Sn4Si3C in P3m1 was studied in DFT (PBEsol), where its formation enthalpy equals 0.4 eV atom⁻¹.
Within HSE06 hybrid DFT, zirconium nitride in P-62m (biaxially strained by -1.2% in the (0001) plane) is found to have a lowest zone-center optical phonon frequency (negative if imaginary) of 144.8 1/cm.
Within PET-OMAD-S (machine-learned potential), Mg3Zn2O5 in R-3m (biaxially strained by -0.8% in the (0001) plane) is found to have a strain energy per atom of 1.501 meV per atom and an average of the two in-plane principal stresses (tension taken as positive) of -3.187 GPa.
Within PBEsol+D3(BJ), Au2ZnSnS4 in I-42m is found to have a cell volume per atom of 22 Å³ per atom.